Computed values

When NiAl growth on the Al-terminated NiAl(100) surface by thermal ALD with sequential pulses of the TMEDA adduct of NiCl2 and then Al(CH3)3 (doses: 10 Pa for 2 s then 100 Pa for 10 s, with 5 s purges, tmeda: tetramethylethylenediamine) is calculated with a mean-field microkinetic model on r2SCAN+rVV10//rev-vdW-DF2 (worse than guessing on published processes) (remark: this model missed its lab check; growth from the precursor alone may be false; the precursor already loosens a ligand as it lands; the model has no sink for the precursor's carbon, so any that stays limits growth; the precursor may be bound too weakly, as this method favours another spin; saturation is unsure, as dense layers rebuild the surface; no growth of NiAl, with solid C favoured; that may be false, as this functional puts deposition too far uphill; not yet steady), the net areal density of Al atoms added per cycle at 100 °C is 0.0066 atoms/nm², the net areal density of Ni atoms added per cycle at 100 °C is 0.016 atoms/nm², the net areal density of Al atoms added per cycle at 200 °C is 0.012 atoms/nm² and the net areal density of Ni atoms added per cycle at 200 °C is 0.00 atoms/nm².

We ran a mean-field microkinetic model on r2SCAN+rVV10//rev-vdW-DF2 (worse than guessing on published processes) on Ni2Al3-on-Ni2Al3(10-11) thermal ALD (Al-terminated starting surface, Ni(CH2CHCH2)2 pulse, then AlCl3 pulse, then H2 pulse) (doses: 10 Pa for 2 s then 100 Pa for 10 s then 100 Pa for 10 s, with 5 s purges) (remark: this model missed its lab check; growth from the precursor alone may be false; the precursor already loosens a ligand as it lands; the model has no sink for the precursor's carbon, so any that stays limits growth; saturation is unsure, as dense layers rebuild the surface; no growth of Ni2Al3, with solid C favoured; that may be false, as this functional puts deposition too far uphill) and found that its net areal density of Al atoms added per cycle at 100 °C is 0.00 atoms/nm², its net areal density of Ni atoms added per cycle at 100 °C is 0.00 atoms/nm², its net areal density of Al atoms added per cycle at 200 °C is 0.00 atoms/nm², its net areal density of Ni atoms added per cycle at 200 °C is 0.00 atoms/nm², its net areal density of Al atoms added per cycle at 300 °C is 0.00 atoms/nm² and its net areal density of Ni atoms added per cycle at 300 °C is 0.033 atoms/nm².